Simulation summary

| formula | space group | case | method | remark | result |
|---|---|---|---|---|---|
| LaLuAl2O6 | I-42m, #121 | - | SevenNet-l3i5 (machine-learned potential) | - | max. Γ phonon freq. (computed cell) 725.8 cm-1 |
| AgCu2Sn | P21/m, #11 | - | PET-OMAD-S (machine-learned potential) | without LO-TO splitting | highest phonon wavenumber at q = 0 (without LO–TO splitting) 193 cm-1 |
| MoRe3S4Te4 | R3m, #160 | neutral sulfur-site vacancy (V_S) (next to 3 Re), 24-atom cell, from the pure elements | PBEsol | - | E_f 4.0 eV |
| Be6ZnCdO8 | Imm2, #44 | - | MACE-MPA-0+D3(BJ) (machine-learned potential) | - | enthalpy of formation -2.3 eV atom⁻¹ |